DFT results

HfPd6Sn (Fm-3m) / DFT (r2SCAN) / resistivity at 300 K: 23.7 μΩ cm
CaAgZn (No. 62) / DFT (r2SCAN) / net magnetic moment: 0.00 μB per atom
cubic RbNiF$_3$, temperature: 300, grain: 20 / Boltzmann equation in the hybrid HSE06 (remark: without scattering by spins) / mean lattice thermal conductivity at 300 K by the Boltzmann equation in HSE06: 4.34 W/(m K) / lattice thermal conductivity in its worst direction at 300 K by the Boltzmann equation in HSE06: 4.34 W/(m K) / ratio of the best direction's lattice thermal conductivity to the worst's at 300 K by the Boltzmann equation in HSE06: 1.00 / mean lattice thermal conductivity in HSE06 at 300 K in grains of 20 nm: 2.52 W/(m K)
OsSbSe (No. 14) / DFT (r2SCAN) / bulk modulus: 146 GPa
Fe7Ga3 (C2/m) / DFT (r2SCAN) / bulk modulus: 152 GPa
Sr$_4$CaSi$_3$ (No. 140) / DFT (r2SCAN) / net magnetic moment: 0.00 μB per atom
SrGa$_4$Se$_7$ (No. 7) / hybrid DFT (HSE06) / theoretical band gap: 2.63 eV
BaNiGe (No. 62) / r2SCAN with the coupling to phonons / Sommerfeld coefficient γ in r2SCAN, with any correction for spin-orbit coupling: 8.11 mJ/(mol K²)
AgAu5Si (P4/mmm) / r2SCAN+D4 / volume: 17.4 Å³ per atom
CoFe4Nd (P-6m2, #187) / DFT (r2SCAN) / formation energy: 0.02 eV per atom
NiZnGa (No. 131) / DFT (r2SCAN) / bulk modulus: 119 GPa
Ag$_2$BeSiTe$_4$ (No. 82) / r2SCAN+rVV10 / lattice thermal conductivity along a at 300 K by the Boltzmann equation in r2SCAN: 1.57 W/(m K) / lattice thermal conductivity along b at 300 K by the Boltzmann equation in r2SCAN: 1.57 W/(m K) / lattice thermal conductivity along c at 300 K by the Boltzmann equation in r2SCAN: 1.31 W/(m K) / free path beyond which half of the heat is carried at 300 K by the Boltzmann equation in r2SCAN: 38.2 nm / mean lattice thermal conductivity with one isotope of each element at 300 K by the Boltzmann equation in r2SCAN: 1.50 W/(m K) / share of the heat-carrying phonons' scattering that is by four-phonon collisions at 300 K by the Boltzmann equation in r2SCAN: 23.1 %
Ba3NiTa2O9 (P-3m1) / hybrid DFT (HSE06) / theoretical least direct gap: 5.10 eV
sulvanite-type Cu$_3$VSe$_4$ / hybrid DFT (HSE06) / theoretical band gap: 1.73 eV
monoclinic Sr$_2$CaWO$_6$ / Boltzmann equation in r2SCAN / share of the lattice thermal conductivity that is tunnelling between modes at 300 K by the Boltzmann equation in r2SCAN: 15.03 % / ratio of the best direction's lattice thermal conductivity to the worst's at 300 K by the Boltzmann equation in r2SCAN: 1.19 / lattice thermal conductivity in its worst direction at 300 K by the Boltzmann equation in r2SCAN: 2.48 W/(m K) / mean width of the phonons, as a share of their frequency, in r2SCAN at 300 K: 3.4 % / mean lattice thermal conductivity in r2SCAN at 300 K: 2.69 W/(m K)
ThCr2Si2-type KNi$_2$Se$_2$ / DFT (r2SCAN) / shear modulus: 25 GPa / Young's modulus: 64 GPa
Rb4HfS4 (I-42m), (110) surface / r2SCAN+rVV10 / surface energy: 0.24 J/m²
Sr3Si2As4 (C2/c) / r2SCAN+rVV10 / lattice thermal conductivity along a at 300 K by the Boltzmann equation in r2SCAN: 3.70 W/(m K) / lattice thermal conductivity along b at 300 K by the Boltzmann equation in r2SCAN: 3.09 W/(m K) / lattice thermal conductivity along c at 300 K by the Boltzmann equation in r2SCAN: 3.65 W/(m K) / free path beyond which half of the heat is carried at 300 K by the Boltzmann equation in r2SCAN: 33.4 nm / mean lattice thermal conductivity with one isotope of each element at 300 K by the Boltzmann equation in r2SCAN: 3.66 W/(m K) / share of the heat-carrying phonons' scattering that is by four-phonon collisions at 300 K by the Boltzmann equation in r2SCAN: 7.0 %
CuCr2O4 (I41/amd) / r2SCAN+U (remark: without scattering by spins) / mean lattice thermal conductivity with one isotope of each element at 300 K by the Boltzmann equation in r2SCAN+U: 7.12 W/(m K)
Gd$_3$SbO$_7$ (No. 63) / HSE06, on the structure from r2SCAN / electronic permittivity: 3.89
Sr$_5$ZnTl$_4$ (No. 123) / DFT (r2SCAN) / density: 6.69 g/cm³ / energy above competing phases: 17 meV/atom / cohesive energy: 2.32 eV/atom / states at Fermi level: 0.55 per eV per atom
Ba$_3$WN$_4$ (No. 61) / HSEsol / volume: 21.0 Å³ per atom
RaAl$_2$O$_4$ (No. 182) / DFT (r2SCAN) / formation energy: -3.29 eV per atom
Ag$_2$HgSiTe$_4$ (No. 82) / r2SCAN+rVV10 / volume: 31.0 Å³ per atom
Ta$_3$O$_7$F (No. 65) / r2SCAN+D4 / density: 8.47 g/cm³ / energy above competing phases: -7 meV/atom
Y$_6$UO$_{12}$ (No. 148) / Boltzmann equation in the hybrid HSE06 / share of the lattice thermal conductivity that is tunnelling between modes at 300 K by the Boltzmann equation in HSE06: 11.36 % / ratio of the best direction's lattice thermal conductivity to the worst's at 300 K by the Boltzmann equation in HSE06: 1.24 / lattice thermal conductivity in its worst direction at 300 K by the Boltzmann equation in HSE06: 4.40 W/(m K) / mean width of the phonons, as a share of their frequency, in HSE06 at 300 K: 2.2 % / mean lattice thermal conductivity at 300 K by the Boltzmann equation in HSE06: 4.76 W/(m K)
KHgP3O9 (P212121) / r2SCANh / formation energy: -2.13 eV per atom
orthorhombic GeS2 (Fdd2) / hybrid DFT (HSE06) / theoretical band gap: 3.53 eV [measured: GeS2 (amorphous): optical gap 3.07 eV]
Sc4C3 (I-43d), temperature: 900, carriers: holes, doping: 19 / r2SCAN's bands with HSE06's correction to the gap (with spin-orbit coupling) / theoretical band gap with spin-orbit coupling: 0.97 eV
Li$_2$Ca$_3$Zn$_2$P$_4$ (No. 164) / hybrid DFT (HSE06) / theoretical band gap: 1.54 eV
Ba2GdRuO6 (Fm-3m) / DFT (r2SCAN) / density: 7.04 g/cm³ / energy above competing phases: -64 meV/atom / cohesive energy: 5.85 eV/atom
WGeAs(001) (No. 12) / DFT (PBEsol) / surface energy: 1.64 J/m²